Cu3NiLa2Si4 (space group P-4m2), platinum incorporated on the copper sublattice (site 1 of 3), 1 in every 9 substituted by DFT-PBEsol => unit-cell parameter a 4.114 Å, unit-cell parameter c 9.754 Å, ⟨d⟩ from the doped site to its 4 NNs 2.409 Å, ΔV_atom/V_atom 0.752 %
Sr5PtAg2 (space group C2/c) by DFT (r2SCAN) => unit-cell parameter a 18.41 Å, b lattice parameter 7.569 Å, unit-cell parameter c 8.419 Å, cell angle beta (conventional cell) 97.60 degrees
NbHfSc2Ge2 (space group P-4m2) by DFT (r2SCAN) => unit-cell parameter a 3.992 Å, unit-cell parameter c 7.436 Å, density 7.100 g/cm^3, nearest-neighbor distance averaged over all atoms 2.833 Å, average distance d_avg from Hf to the 8 nearest atoms 2.829 Å
CaZnSbH (space group R3m), Sn substituting for Sb, 12.5% Sn by DFT (r2SCAN) => unit-cell parameter a 4.306 Å, unit-cell parameter c 15.90 Å, ⟨d⟩ from the doped site to its 3 NNs 2.657 Å, ΔV_atom/V_atom -0.187 %
ZnCoIr (space group I4mm), copper incorporated on the cobalt sublattice, 1 in every 9 substituted by DFT-PBEsol => unit-cell parameter a 2.664 Å, unit-cell parameter c 10.64 Å, ⟨d⟩ from the doped site to its 12 NNs 2.600 Å, ΔV_atom/V_atom 0.254 %
InAu3Sc4 (space group R-3m) by DFT (r2SCAN) => unit-cell parameter a 4.840 Å, unit-cell parameter c 23.75 Å
PtNiCu2Al6 (space group Cm), Mn substituting for Pt, 1 in 4 by DFT (r2SCAN) => unit-cell parameter a 12.21 Å, b lattice parameter 4.125 Å, unit-cell parameter c 7.142 Å, ⟨d⟩ from the doped site to its 11 NNs 2.543 Å, ΔV_atom/V_atom -0.816 %
ZnNi6Ta (space group P4/mmm), tin incorporated on the tantalum sublattice, 1 in every 4 substituted by DFT (r2SCAN) => unit-cell parameter a 3.615 Å, unit-cell parameter c 7.063 Å, ⟨d⟩ from the doped site to its 12 NNs 2.584 Å, ΔV_atom/V_atom 0.684 %
YAsSe (space group Pnma) by DFT-PBEsol => unit-cell parameter a 17.30 Å, b lattice parameter 3.858 Å, unit-cell parameter c 3.881 Å, density 6.225 g/cm^3, nearest-neighbor distance averaged over all atoms 2.760 Å, minimum nearest-neighbour distance 2.565 Å
LaCoH6 (space group R-3m), Nd substituting for La, 1 in 4 by DFT-PBEsol => unit-cell parameter a 4.467 Å, unit-cell parameter c 10.97 Å, ⟨d⟩ from the doped site to its 12 NNs 2.422 Å, ΔV_atom/V_atom -1.625 %
AuPt3Sb8 (space group R-3), tin incorporated on the antimony sublattice (next to 1 Au, 2 Pt and 1 Sb), 1 in every 16 substituted by DFT (r2SCAN) => unit-cell parameter a 9.270 Å, unit-cell parameter c 11.36 Å, ⟨d⟩ from the doped site to its 4 NNs 2.751 Å, ΔV_atom/V_atom -0.274 %
chalcopyrite ZnSiAs2, manganese incorporated on the silicon sublattice, 1 in every 10 substituted by DFT (r2SCAN) => unit-cell parameter a 5.591 Å, unit-cell parameter c 11.03 Å, ⟨d⟩ from the doped site to its 4 NNs 2.430 Å, ΔV_atom/V_atom 0.444 %
Zn3RhLa2 (space group Pmm2) by DFT (r2SCAN) => unit-cell parameter a 3.951 Å, b lattice parameter 4.495 Å, unit-cell parameter c 7.607 Å
CaSrSb (space group I4/mmm) by DFT (r2SCAN) => unit-cell parameter a 4.892 Å, unit-cell parameter c 17.34 Å
Sn4TiPd3La2 (space group C222) by DFT (r2SCAN) => unit-cell parameter a 6.318 Å, b lattice parameter 6.326 Å, unit-cell parameter c 11.56 Å
anticotunnite Mg2Si, lead incorporated on the magnesium sublattice (12-fold site), 1 in every 16 substituted by DFT (r2SCAN) => unit-cell parameter a 7.020 Å, b lattice parameter 4.226 Å, unit-cell parameter c 8.101 Å, ⟨d⟩ from the doped site to its 12 NNs 3.122 Å, ΔV_atom/V_atom 2.434 %
AgYSSe (space group P21), chlorine incorporated on the selenium sublattice, 1 in every 8 substituted by DFT-PBEsol => unit-cell parameter a 4.150 Å, b lattice parameter 6.532 Å, unit-cell parameter c 6.550 Å, ⟨d⟩ from the doped site to its 5 NNs 2.898 Å, ΔV_atom/V_atom -0.111 %
Tl2PdCl3Br (space group Amm2) by DFT (r2SCAN) => unit-cell parameter a 4.233 Å, b lattice parameter 10.46 Å, unit-cell parameter c 10.06 Å
ZnCdMg4Se6 (space group P2/m) by DFT (r2SCAN) => unit-cell parameter a 6.731 Å, b lattice parameter 3.883 Å, unit-cell parameter c 9.494 Å
GaZn3Cu (space group Cmcm) by DFT (r2SCAN) => unit-cell parameter a 4.287 Å, b lattice parameter 11.61 Å, unit-cell parameter c 5.737 Å, density 7.662 g/cm^3, nearest-neighbor distance averaged over all atoms 2.523 Å, minimum nearest-neighbour distance 2.497 Å
Zn3GeTe2F6 (space group C2), bismuth incorporated on the tellurium sublattice, 25% Bi substitution by DFT (r2SCAN) => unit-cell parameter a 13.08 Å, b lattice parameter 7.238 Å, unit-cell parameter c 4.416 Å, ⟨d⟩ from the doped site to its 4 NNs 2.702 Å, ΔV_atom/V_atom 2.161 %
Sn4Ir4Ca3 (space group I-43m) by DFT (r2SCAN) => unit-cell parameter a 8.004 Å, density 8.832 g/cm^3, nearest-neighbor distance averaged over all atoms 2.726 Å, minimum nearest-neighbour distance 2.516 Å
Zn2CdS2Se (space group P63mc) by hybrid DFT (HSE06) => unit-cell parameter a 4.002 Å, unit-cell parameter c 19.75 Å, density 4.684 g/cm^3, nearest-neighbor distance averaged over all atoms 2.393 Å, minimum nearest-neighbour distance 2.346 Å
Mn2SrSb2 (space group P-3m1), silicon incorporated on the antimony sublattice, 1 in every 12 substituted by DFT (r2SCAN) => unit-cell parameter a 4.535 Å, unit-cell parameter c 7.779 Å, ⟨d⟩ from the doped site to its 4 NNs 2.556 Å, ΔV_atom/V_atom -1.971 %
In3Al4As4Sb3 (space group P1) by DFT (r2SCAN) => unit-cell parameter a 4.289 Å, b lattice parameter 4.289 Å, unit-cell parameter c 24.70 Å
Hf3Ti3VN7 (space group R3m), Mo substituting for Hf (site 1 of 3), 11.1% Mo by DFT (r2SCAN) (remark: doubtful: the cells may differ in a second way, such as a distortion that only some of them made, so their differences needn't come from the stated change) => unit-cell parameter a 3.082 Å, unit-cell parameter c 52.41 Å, ⟨d⟩ from the doped site to its 6 NNs 2.243 Å, ΔV_atom/V_atom -0.366 %
rock-salt ZrN, palladium incorporated on the zirconium sublattice, 1 in every 16 substituted by DFT (r2SCAN) => unit-cell parameter a 4.599 Å, ⟨d⟩ from the doped site to its 6 NNs 2.461 Å, ΔV_atom/V_atom 0.818 %
Sn3Si2 (space group Imm2) by DFT (r2SCAN) => unit-cell parameter a 4.306 Å, b lattice parameter 21.71 Å, unit-cell parameter c 6.062 Å, density 4.833 g/cm^3, nearest-neighbor distance averaged over all atoms 2.561 Å, average distance d_avg from Si to the 4 nearest atoms 2.525 Å
Ga3CuHf3 (space group C2/m), zirconium incorporated on the hafnium sublattice (9-fold site), 1 in every 18 substituted by DFT (r2SCAN) => unit-cell parameter a 9.984 Å, b lattice parameter 3.969 Å, unit-cell parameter c 13.04 Å, ⟨d⟩ from the doped site to its 9 NNs 2.877 Å, ΔV_atom/V_atom 0.202 %
WNb2S6 (space group C2/m) by r2SCAN+D3(BJ) => unit-cell parameter a 15.53 Å, b lattice parameter 3.345 Å, unit-cell parameter c 7.079 Å, density 5.381 g/cm^3, nearest-neighbor distance averaged over all atoms 2.417 Å, cell angle beta (conventional cell) 109.4 degrees
CdGa2O4 (space group P-42m), Zn substituting for Ga, 1 in 8 by DFT (r2SCAN) => unit-cell parameter a 4.343 Å, unit-cell parameter c 5.249 Å, ⟨d⟩ from the doped site to its 4 NNs 1.935 Å, ΔV_atom/V_atom 0.630 %
Ga3FeSc4 (space group P4/mmm) by DFT (r2SCAN) => unit-cell parameter a 3.235 Å, unit-cell parameter c 13.51 Å, density 5.224 g/cm^3, nearest-neighbor distance averaged over all atoms 2.821 Å, minimum nearest-neighbour distance 2.713 Å